Simulation summary

We ran r2SCAN on Y<sub>2</sub>RhAg (space group P4/mmm) and found that its C<sub>11</sub> is 131 GPa, its C<sub>12</sub> is 72.6 GPa, its C<sub>13</sub> is 67.6 GPa, its C<sub>33</sub> is 118 GPa, its C<sub>44</sub> is 28.2 GPa and its C<sub>66</sub> is 29.4 GPa.

When LiY<sub>3</sub>Si<sub>2</sub>O<sub>8</sub>F<sub>2</sub> (space group C2/c) is calculated with r2SCAN, the C<sub>46</sub> is -5.3 GPa.